Calculated properties

According to dielectric-dependent PBE0, amorphous Mg2Y2O5/4H-SiC (remark: a learned potential made the glass) has a computed insulator gap of 5.67 eV.
At the dielectric-dependent PBE0 level, amorphous Zr0.6Ca0.4O1.6 on 4H-SiC (remark: a learned potential made the glass) shows a computed insulator gap of 5.79 eV.
According to r2SCAN+rVV10, HfC(100)/Hf(10-10) has a work of separation of 3.32 J/m², a shortest distance across of 2.24 Å and a contact potential of 0.204 eV.
At the DFT (r2SCAN) level, Na on Si(110) shows an interface energy of 0.450 J/m².